Within RPBE, NaPb in P4/mmm is found to have a DOS within ~0.2 eV of E_F of 0.515 states/eV per atom and a mean carrier speed at the Fermi energy of 9.725 10⁵ m/s.
Within r2SCAN+rVV10, a sheet of TiVPbS6 (on the lattice of TiVSnS6) is found to have a DOS within ~0.2 eV of E_F of 0.391 states/eV per atom.
ordered GaAs₀.₅Sb₀.₅ in R3m was studied in GGA-PBEsol, where its DOS within ~0.2 eV of E_F equals 0.029 states/eV per atom.
Within GGA-PBE, MoP in P-6m2 (-2.4% biaxial strain in the (0001) plane) is found to have a DOS within ~0.2 eV of E_F of 0.363 states/eV per atom, a mean carrier speed at the Fermi energy of 6.585 10⁵ m/s, an energy relative to the unstrained structure of 20.71 meV per atom and a direction-averaged in-plane stress σ_ip (positive for tension) of -9.560 GPa.
Mo2RhNiAl4 in R-3m was studied in LDA, where its DOS within ~0.2 eV of E_F equals 1.073 states/eV per atom, its C11 equals 266.2 GPa, its C12 equals 153.5 GPa, its C13 equals 137.7 GPa, its C33 equals 305.3 GPa and its C44 equals -33.41 GPa.
Within SCAN, CoCuIn₂ in P6̄m2 is found to have a DOS within ~0.2 eV of E_F of 0.415 states/eV per atom, a mean carrier speed at the Fermi energy of 4.666 10⁵ m/s, a spin polarization near the Fermi level of -19.83 % and a largest on-site spin moment of 1.456 μB.
In₂MnFeO₆ in P6̄m2 was studied in GGA-PBEsol (remark: doubtful), where its DOS within ~0.2 eV of E_F equals 0.138 states/eV per atom and its spin polarization near the Fermi level equals -18.47 %.
Within PBE+D3(BJ), In3AlNSb3 in Pmm2 is found to have a DOS within ~0.2 eV of E_F of 0.204 states/eV per atom.
Within GGA-PBEsol, TaNb₂N₃ in P6̄m2 is found to have a DOS within ~0.2 eV of E_F of 0.092 states/eV per atom.
Within LDA, Pt in Fm3̄m is found to have a DOS within ~0.2 eV of E_F of 1.760 states/eV per atom and a mean carrier speed at the Fermi energy of 4.399 10⁵ m/s.
Within GGA-PBE, SbTe in Fm-3m (remark: doubtful) is found to have a DOS within ~0.2 eV of E_F of 0.718 states/eV per atom and a mean carrier speed at the Fermi energy of 12.45 10⁵ m/s.
PdCoSe2 in R-3m (+2.4% biaxial strain in the (0001) plane) was studied in GGA-PBEsol, where its DOS within ~0.2 eV of E_F equals 0.950 states/eV per atom, its mean carrier speed at the Fermi energy equals 2.350 10⁵ m/s, its energy relative to the unstrained structure equals 6.650 meV per atom and its direction-averaged in-plane stress σ_ip (positive for tension) equals 2.473 GPa.